Q: What does DD-r²SCAN give for Be on Al's site next to a vacancy of N in wurtzite AlN in P63mc (net spin 1 μB at charge +1 and 0 μB at charge 0) (remark: such barriers missed their lab check, and real ones can be far lower)?
A: The classical electron trapping barrier from configuration-coordinate potential energy curves, defect charge +1 before capture is 2.22 eV, the E$_b$ (Marcus), electron capture, q = +1 is 2.03 eV, the classical barrier to hole trapping by the defect in charge state 0, from configuration-coordinate curves is 0.40 eV and the ΔE$_b$ for h⁺ capture (Marcus), initial charge state 0 is 0.28 eV.